Calculated properties

r2SCAN on r2SCAN+rVV10 geometries predicts that a C atom (in C5MoO5; bonded to O and Mo, and to 3 Ta of the surface; one of 3 alike) of the adsorbed product of the step Mo(CO)6 → Mo(CO)5* + CO* on pristine tantalum (110) substrate (coverage = 0.81/nm2) (remark: the product may have lower forms) has a ground-state Bader charge of C of -0.49 e, a Bader charge on C in the core-hole state, including the charge of the hole of -0.85 e, a Bader electrons gained by the adsorbate upon core-hole creation (overestimates the charge transfer) of 0.98 and a spread of the C 1s initial-state shifts across like atoms (highest minus lowest) of 0.12 eV.
r2SCAN on r2SCAN+rVV10 geometries gives a C atom (in C2H6Al; bonded to 3 H and Al; C-Al 1.95 Å) of the adsorbed product of the step O-H* + AlMe3 → O-AlMe2* + CH4 on TiN(111) slab capped by a complete O plane in place of the next N plane, with one O–H bond per three capping O atoms (coverage = 1.08/nm2) (remark: an idealized termination; the product may have lower forms) a ground-state Bader charge of C of -0.71 e.
r2SCAN on r2SCAN+rVV10 geometries gives a C atom (bonded to H, C and N; C-C 1.36 Å, C-N 1.38 Å) of intact adsorbed pyrrole on bare Ge(100), with buckled dimers (p(2×2)) (coverage 0.78 per nm²) (remark: less sure, as electrons probably drifted into a level that the hole pulls down) a Bader charge on C in the core-hole state, including the charge of the hole of -0.79 e and a Bader electrons gained by the adsorbate upon core-hole creation (overestimates the charge transfer) of 0.31.
r2SCAN on r2SCAN+rVV10 geometries predicts that a C atom (in C2H5Al; bonded to 2 H, C and Al) of reacted AlEt3 (split into C2H5Al (on Ga and N) and 2 × C2H5 (on Ga)) on clean GaN(101̄0) (coverage = 1.01/nm2) (remark: other products may be lower) has a ground-state Bader charge of C of -0.66 e, a Bader charge on C in the core-hole state, including the charge of the hole of -1.35 e and a Bader electrons gained by the adsorbate upon core-hole creation (overestimates the charge transfer) of 0.21.
r²SCAN predicts that Ge on Si's site next to Ge on Si's site in 4H-SiC in P63mc (4H polytype, charge 0, on the Si site with 4 C at 1.89 to 1.90 Å, atom: C with 2 Si at 1.86 to 1.87 Å and 2 Ge at 1.94 to 1.95 Å, 1.9 Å from the defect) has a ground-state Bader charge of C of -2.17 e and a change in C Bader charge relative to the perfect crystal of 0.60 e.
r2SCAN on r2SCAN+rVV10 geometries gives a C atom (bonded to N and 3 C) of intact adsorbed tBuNH2 on bare Cu(111) (coverage 1.14 per nm²) (remark: the hole is probably overscreened in this small cell) a Bader charge on C in the core-hole state, including the charge of the hole of -0.72 e and a Bader electrons gained by the adsorbate upon core-hole creation (overestimates the charge transfer) of 0.36.
r2SCAN on r2SCAN+rVV10 geometries gives a surface C atom (bonded to 3 C, and to C of the adsorbate; 0.1 Å above the adsorbate-free surface's top heavy atom; one of 4 alike) beside intact adsorbed pyridine on unpassivated diamond (100) 2×1 with symmetric dimers (coverage = 0.99/nm2) a ground-state Bader charge of C of -0.03 e, a Bader charge on C in the core-hole state, including the charge of the hole of -0.94 e and a spread of the C 1s initial-state shifts across like atoms (highest minus lowest) of 0.31 eV.
r2SCAN on r2SCAN+rVV10 geometries predicts that a C atom (in C13H17HfO; bonded to H, 2 C and Hf; one of 8 alike) of reacted Hf(MeCp)2Me(OMe) (split into C13H17ClHfO (with Cl from the slab, with no bond to the surface) and CH3 (on Si)) on 2×1-reconstructed Si(100) slab with both atoms of every dimer singly Cl-terminated (coverage = 0.42/nm2) (remark: other products may be lower) has a ground-state Bader charge of C of -0.15 e, a Bader charge on C in the core-hole state, including the charge of the hole of -1.29 e, a Bader electrons gained by the adsorbate upon core-hole creation (overestimates the charge transfer) of 0.10 and a spread of the C 1s initial-state shifts across like atoms (highest minus lowest) of 0.26 eV.
r2SCAN on r2SCAN+rVV10 geometries gives a C atom (bonded to H, 2 C and Pt) of intact adsorbed Pt(MeCp)Me3 on bare cubic TaN(100), distorted (coverage 0.65 per nm²) (remark: the thin slab distorts; the surface is metastable, as it has a lower form; partly dissociated, with a bond stretched by over 18%) a ground-state Bader charge of C of -0.20 e, a Bader charge on C in the core-hole state, including the charge of the hole of -1.24 e and a Bader electrons gained by the adsorbate upon core-hole creation (overestimates the charge transfer) of 0.66.
r2SCAN on r2SCAN+rVV10 geometries predicts that a C atom (bonded to 3 H and C) of intact adsorbed Si(nPr)Cl3 on hydroxylated monoclinic ZrO₂ (1̄11) facet with 4.5 μ-OH groups per nm² (coverage = 0.75/nm2) (remark: partly dissociated, with a bond stretched by over 18%; at best metastable, as a reacted form is lower; a bond of the surface opens) has a ground-state Bader charge of C of -0.01 e, a Bader charge on C in the core-hole state, including the charge of the hole of -1.09 e and a Bader electrons gained by the adsorbate upon core-hole creation (overestimates the charge transfer) of 0.12.
r²SCAN predicts that interstitial C (Cᵢ) diffusion in RuO₂ in P4₂/mnm (C in 2-fold O coordination at the rate-determining saddle point for three-dimensional diffusion) (remark: run without spin, though r2SCAN would give the crystal moments) has a C Bader charge of 1.47 e and a Bader atomic volume of carbon of 4.1 Å^3.
r²SCAN predicts that C on O's site next to La on Hf's site in HfZrO4 in Pc (polar orthorhombic phase, Hf and Zr in alternate (001) planes, charge -1, on the O site with 2 Hf at 2.12 to 2.24 Å and 2 Zr at 2.15 to 2.26 Å, atom: C with 1 O at 1.55 Å, 2 Zr at 2.12 to 2.36 Å, 1 Hf at 2.13 Å and 1 La at 2.47 Å, part of the defect) has a ground-state Bader charge of C of -0.96 e.
r2SCAN on r2SCAN+rVV10 geometries gives a C atom (in CO; bonded to O, and to 3 W of the surface) of the adsorbed product of the step Ru(dmbd)(CO)3 → Ru(dmbd)(CO)2* + CO* (dmbd = 2,3-dimethylbutadiene) on pristine tungsten (110) substrate (coverage = 0.88/nm2) (remark: the product may have lower forms) a ground-state Bader charge of C of -0.04 e and a Bader charge on C in the core-hole state, including the charge of the hole of -0.62 e.
r2SCAN on r2SCAN+rVV10 geometries predicts that a C atom (in a molecule with no bond to the surface; bonded to 3 H and C; one of 2 alike) of intact adsorbed Ru(EtCp)2 on (0001)-oriented β-Si₃N₄ with surface concentrations of 6.0 × 10¹⁴ NH₂/cm² and 6.0 × 10¹⁴ NH/cm² (coverage = 0.67/nm2) has a ground-state Bader charge of C of 0.01 e, a Bader charge on C in the core-hole state, including the charge of the hole of -1.07 e, a Bader electrons gained by the adsorbate upon core-hole creation (overestimates the charge transfer) of 0.05 and a spread of the C 1s initial-state shifts across like atoms (highest minus lowest) of 0.25 eV.
r2SCAN on r2SCAN+rVV10 geometries predicts that a C atom (in CH3Zn; bonded to 3 H and Zn) of reacted ZnMe2 (split into CH3Zn (on Mo) and CH3 (on Mo)) on pristine molybdenum (110) substrate (coverage = 0.89/nm2) (remark: other products may be lower) has a ground-state Bader charge of C of -0.40 e.
r2SCAN on r2SCAN+rVV10 geometries gives a C atom (in C4H10AlO; bonded to 3 H and C; one of 2 alike) of the adsorbed product of the step O-H* + AlMe2(OiPr) → O-AlMe(OiPr)* + CH4 on non-crystalline SiO₂ carrying 4.1 OH per nm² of surface (coverage = 0.69/nm2) (remark: one small patch, and a learned potential made the glass; the surface is metastable, as it has a lower form; the product may have lower forms) a ground-state Bader charge of C of -0.03 e, a Bader charge on C in the core-hole state, including the charge of the hole of -1.09 e, a Bader electrons gained by the adsorbate upon core-hole creation (overestimates the charge transfer) of 0.06 and a spread of the C 1s initial-state shifts across like atoms (highest minus lowest) of 0.25 eV.